- Ge(100) covered by RbO(013), fit 4: r2SCAN+rVV10 with HSE06 band edges VBO (film − the substrate) -1.01 eV, CBO (film − the substrate) 1.82 eV
- Bi2Se3(0001) covered by PtS2(0001): r2SCAN+rVV10 with HSE06 band edges VBO (film − the substrate) -0.0489 eV, CBO (film − the substrate) 0.930 eV
- Pnma Ca2Si(100) on P42/mnm SnO2(110): r2SCAN+rVV10 work of interfacial separation 1.83 J m-2, shortest nearest-neighbor distance across the interface 2.22 Å, potential step due to the interface dipole -3.27 eV
- Fdd2 Sr3P4(010) on P42/mnm SnO2(101): r2SCAN+rVV10 work of interfacial separation 1.33 J m-2, shortest nearest-neighbor distance across the interface 2.36 Å, potential step due to the interface dipole -1.96 eV
- TiN(100) on a HgCdO2(100) substrate: r2SCAN+rVV10 with HSE06 band edges (remark: this method failed a lab check: a barrier's change between two metals on one substrate) Schottky barrier Φn -0.0228 eV, Schottky barrier Φp 1.87 eV
- PtGe/Si(111) interface: r²SCAN specific interface energy γi 0.0775 J m-2
- 1L-MoTeSe/1L-WSSe: r2SCAN+rVV10 with HSE06 band edges CBO (top layer − the bottom layer) -0.827 eV
- Cmcm ScGe2(010) on R-3m MgCN2(01-12): r2SCAN+rVV10 shortest nearest-neighbor distance across the interface 2.41 Å, potential step due to the interface dipole 0.554 eV
- In(001)/Ag2GeS3(110) interface: r2SCAN+rVV10 shortest nearest-neighbor distance across the interface 2.58 Å, potential step due to the interface dipole -1.06 eV
- Bi2Se3(0001)/SnSe2(0001) interface: r2SCAN+rVV10 work of interfacial separation 0.223 J m-2, shortest nearest-neighbor distance across the interface 3.42 Å, potential step due to the interface dipole -0.0109 eV
- AlP(100) covered by LaCuOS(102): r2SCAN+rVV10 with HSE06 band edges VBO (film − the substrate) 0.0490 eV, CBO (film − the substrate) 0.640 eV
- TlSe-type thallium indium telluride: derived from HSE06 and from an estimate of the branch point (r2SCAN) shifted charge neutrality level (CNL) above the VBM 0.591 eV